Calculated properties

Formula	Space group	Case	Method	Remark	Maximum zone-center phonon frequency (no LO-TO splitting) [cm-1]
monoclinic MgSr₂I₆	C2/m	-	PET-MAD-S 1.6+D3(BJ) (machine-learned potential)	without LO-TO splitting	210
Na2PdI6	R-3	-	r2SCAN+D3(BJ)	without LO-TO splitting	197
orthorhombic Ga₂CdAu	Cmcm	-	PET-OMat-S (machine-learned potential)	without LO-TO splitting	161
tetragonal AlGaZnS₄	I4̄	-	PBEsol	without LO-TO splitting	446
hexagonal Bi₂NaKRb₄	P6̄m2	-	PET-OMAD-S (machine-learned potential)	without LO-TO splitting	132
Si3C2Ge	C222	-	PET-OMAD-S (machine-learned potential)	without LO-TO splitting	693
monoclinic Al₂InP₂Sb	Cm	-	HSE06	without LO-TO splitting	439
rhombohedral Ga₂Sc₃Y₃N₈	R3m	-	PET-OMat-S (machine-learned potential)	without LO-TO splitting	609
Sc3FeO6	Cmc21	-	PET-OMat-S (machine-learned potential)	not the ground state; without LO-TO splitting	672
monoclinic In₂MgSe₂Te₂	C2	-	PBEsol	without LO-TO splitting	263
cubic AlLiNiSc	F4̄3m	-	PBEsol	without LO-TO splitting	437
trigonal Hg₂Zn₂STe₃	P3m1	-	MACE-MPA-0+D3(BJ) (machine-learned potential)	without LO-TO splitting	259
cubic Zn₆Si₂NF	Fm3̄m	-	PET-MAD-S 1.6 (machine-learned potential)	without LO-TO splitting	388
urea phase IV (CH₄N₂O)	-	at 1 GPa	rVV10	without LO-TO splitting	3479
monoclinic PbCsH	P2₁/m	-	r2SCAN	without LO-TO splitting	1373
C6H8Cl2N2Ni	P2/c	-	rVV10	without LO-TO splitting	3230
tetragonal HgPb₂S₃	I4/mmm	-	MACE-MPA-0 (machine-learned potential)	without LO-TO splitting	262
orthorhombic Sn₂CoGd	Cmmm	-	MACE-MPA-0 (machine-learned potential)	without LO-TO splitting	271
trigonal Zr₂Hf₂CN₃	P3m1	-	PBEsol	without LO-TO splitting	693
hexagonal AgBa₂LiP₂	P6̄m2	-	AM05	without LO-TO splitting	364
K4PtP2	R-3m	-	PET-OMat-S (machine-learned potential)	without LO-TO splitting	387
rhombohedral Pb₂HgBa₄	R3̄m	-	PBEsol	without LO-TO splitting	81
monoclinic Al₄AuNi₇	Pm	-	EAM (force field)	without LO-TO splitting	305
monoclinic W₆Mo	C2/m	-	GFN1-xTB (tight binding)	without LO-TO splitting	215